r2SCAN+U predicts that orthorhombic Ba₄FeRuO₈ (Cmmm, #65) has an electron effective mass m* of 3.20 m_0. r2SCAN+rVV10 gives C6H6CeNO8S (P-1) an electron effective mass m* of 13.00 m_0. r2SCAN+rVV10 gives triclinic C₁₅H₁₂BrNO₂S (P1̄, #2) an electron effective mass m* of 7.60 m_0. r2SCAN+U predicts that orthorhombic Ti₂SnTaO₈ (Cmmm, #65) has an electron effective mass m* of 26.00 m_0. r²SCAN gives triclinic CaBi₆V₄O₂₀ (P1̄, #2) an electron effective mass m* of 3.40 m_0. r²SCAN predicts that trigonal K₃LaSb₂O₆ (P3̄m1, #164) has an electron effective mass m* of 1.00 m_0. r²SCAN predicts that tetragonal SrMgSF₂ (P4mm, #99) has an electron effective mass m* of 0.45 m_0. r2SCAN+U predicts that rhombohedral MnGe(BO₃)₂ (R3̄, #148) has an electron effective mass m* of 0.78 m_0. r2SCAN+rVV10 predicts that monoclinic C₁₄H₁₉NO₄S (P2₁, #4) has an electron effective mass m* of 5.40 m_0. r²SCAN predicts that K4PuO5 (P-1) has an electron effective mass m* of 36.00 m_0. r2SCAN+rVV10 gives Tl2ReBr4Cl2 (C2/m) an electron effective mass m* of 1.40 m_0. r2SCAN+rVV10 gives orthorhombic RbLiAc₂S₄ (Cmcm, #63) an electron effective mass m* of 0.67 m_0.